Q: What does optB88-vdW//r²SCAN+rVV10 give for the reaction OH* + Hacac → acac* + H2O (Hacac = acetylacetone (enol)) on non-crystalline TiO₂ with 4.1 surface OH groups per square nanometer (1.46 nm² cell) (remark: not checked against measurements; one patch of a glass that a learned potential made)?
A: The ΔEr for forming the adsorbed products from the non-interacting reactants is -1.31 eV, the reaction energy from the separated reactants to the separated products is -0.11 eV, the reaction energy from the separated reactants to the separated products, with the surface annealed is -0.49 eV and the product desorption energy is 1.19 eV.

Task: estimate the r2SCAN result for Si3Ge (P-4m2) with As on 1.56% of the Ge sites (1.9×10²⁰ cm⁻³) (ordered alloy, periodic array of neutral dopants, at the undoped r2SCAN lattice, no spin-orbit coupling) (remark: the same calculation in HSE06 missed its lab check; the sampled k-points may miss some valleys).
Answer: m*e,opt of the undoped host at matched carrier density with jellium compensation 0.451 m_0 and bare plasma frequency ωp of the dopant-free host with equally many electrons in jellium 0.759 eV